DFT results

r2SCAN gives orthorhombic Fe5Zn (Cmmm, No. 65) an elastic constant (C11) of 186 GPa, an elastic constant (C12) of 141 GPa, an elastic constant (C13) of 148 GPa, an elastic constant (C22) of 278 GPa, an elastic constant (C23) of 54.6 GPa and an elastic constant (C33) of 287 GPa.

r²SCAN+rVV10 gives monoclinic C14H14N8NiO2 (P21/c, No. 14) an elastic constant (C11) of 19.6 GPa, an elastic constant (C12) of 10.1 GPa, an elastic constant (C13) of 10.3 GPa, an elastic constant (C22) of 43.2 GPa, an elastic constant (C23) of 19.7 GPa and an elastic constant (C33) of 22.5 GPa.

r²SCAN+rVV10 gives monoclinic BaCuCrTe3 (P21/m, No. 11) an elastic constant (C46) of -0.4 GPa.

r²SCAN+rVV10 gives NiPS3 (C2/m) an elastic constant (C46) of -2.0 GPa.

r2SCAN predicts that YSc2Al6 (P6/mmm) has an elastic constant (C11) of 194 GPa, an elastic constant (C12) of 45.6 GPa, an elastic constant (C13) of 45.3 GPa, an elastic constant (C33) of 127 GPa and an elastic constant (C44) of 82.2 GPa.

r²SCAN+U gives rhombohedral iron(III) selenate (R-3, No. 148) an elastic constant (C15) of 1.4 GPa.

r2SCAN gives orthorhombic TaNiAl (Amm2, No. 38) an elastic constant (C44) of 114 GPa, an elastic constant (C55) of 108 GPa and an elastic constant (C66) of 108 GPa.

r²SCAN+U predicts that AgNi(O2)2 (P-1) has an elastic constant (C45) of 3.7 GPa, an elastic constant (C46) of -6.5 GPa and an elastic constant (C56) of -7.6 GPa.